DFT results

We ran r2SCAN+rVV10//rev-vdW-DF2 on the TiSi₂(131) surface step SiHBr₂(ad) → SiHBr(ad) + Br(ad) (Strukturbericht C54, Si/Ti-terminated, cell edges a < b < c) (remark: the same calculation in rev-vdW-DF2 missed its lab check) and found that its activation energy from the adsorbed reactant is 0.07 eV. We ran rev-vdW-DF2 on the reaction CNH2* → CNH* + H* on Si-terminated CoSi2(111) (remark: this method missed its lab check) and found that its activation energy from the adsorbed reactant is 1.16 eV. When CH₂CH₂I* → C₂H₄* + I* on Ir(111) is calculated with r2SCAN+rVV10//rev-vdW-DF2 (remark: the same calculation in rev-vdW-DF2 missed its lab check), the activation energy from the adsorbed reactant is 0.04 eV. We ran optB88-vdW//rev-vdW-DF2 on the reaction chain-C6* → CCCC* + C2* on Mo(321) (chain-C6: a chain of bare carbon atoms) (remark: the same calculation in rev-vdW-DF2 missed its lab check; further bonds break past the saddle) and found that its activation energy from the adsorbed reactant is 0.49 eV. We ran optB88-vdW//rev-vdW-DF2 on the reaction Ta(NH2)Cp(CO)* → Ta(NH2)(Cp)* + CO* on N-terminated ε-TaN(10-11) (remark: the same calculation in rev-vdW-DF2 missed its lab check) and found that its activation energy from the adsorbed reactant is 1.61 eV. When the reaction SiH₃N(CH₃)₂* → N(CH₃)₂* + SiH₃* on Si-terminated IrSi(011) (axes b < a < c) is calculated with optB88-vdW//rev-vdW-DF2 (remark: the same calculation in rev-vdW-DF2 missed its lab check; a pose with a barely broken bond is lower; it probably has a faster way to split; only an estimate, as no saddle converged), the activation energy from the adsorbed reactant is 0.34 eV. We ran r2SCAN+rVV10//rev-vdW-DF2 on the reaction SiBr2N(CH3)2* → N(CH3)2* + SiBr2* on Si-terminated Mo3Si(110) (remark: the same calculation in rev-vdW-DF2 missed its lab check) and found that its activation energy from the adsorbed reactant is 0.64 eV. When the reaction Ti(N(CH3)2)2Cl2* → Ti(N(CH3)2)2Cl* + Cl* on Al-terminated Al3Ti(110) is calculated with rev-vdW-DF2 (remark: this method missed its lab check), the activation energy from the adsorbed reactant is 0.53 eV and the apparent activation barrier, referenced to the gas-phase reactant is -1.65 eV. We ran optB88-vdW//rev-vdW-DF2 on CF₂CO* → CFCO* + F* on Ru(0001) (remark: the same calculation in rev-vdW-DF2 missed its lab check) and found that its activation energy from the adsorbed reactant is 0.35 eV and its apparent activation barrier, referenced to the gas-phase reactant is -2.87 eV. When *CH₂CHCH → *CHCHCH + *H on the Al/Ir-terminated IrAl(110) facet is calculated with optB88-vdW//rev-vdW-DF2 (remark: the same calculation in rev-vdW-DF2 missed its lab check), the activation energy from the adsorbed reactant is 0.44 eV. We ran RPBE//rev-vdW-DF2 on the reaction Ru(tmm)(CO)3* → Ru(tmm)(CO)2* + CO* on Ru/Si-terminated CsCl-type RuSi(110) (tmm: trimethylenemethane) (remark: the saddle is mainly another motion than the bond's breaking; the reactant is unbound in this method, so this means little) and found that its activation energy from the adsorbed reactant is 1.40 eV. When the reaction CH3N(CH2)NH2* → CH3N(CH)NH2* + H* on W(110) is calculated with r2SCAN+rVV10//rev-vdW-DF2 (remark: the same calculation in rev-vdW-DF2 missed its lab check), the activation energy from the adsorbed reactant is 0.46 eV.